compound  case  theory  remark  distance from Cl to the nearest surface Zn atom [angstrom]  d_max(Cl–Zn_surf) [angstrom]  height h above the top non-H atom of the adsorbate-free slab [angstrom]
fluorinated wurtzite ZnO(10-10) slab, 11.9 F per nm²  Cl atom (bonded to 2 Zn of the surface) of reacted TaCl5 (split into Cl4Ta (on F, O and Zn) and Cl (on Zn)), adsorbate coverage of 0.75 per nm²  r2SCAN+rVV10  the surface is metastable, as it has a lower form; other products may be lower  2.28  2.33  0.0